Computed values

Ba3ZnO4 (Cmm2), temperature: 1200 | PET-MAD, by heating in classical dynamics | Ts (first symmetry-changing transition of the MD-averaged structure, universal ML potential): 112 K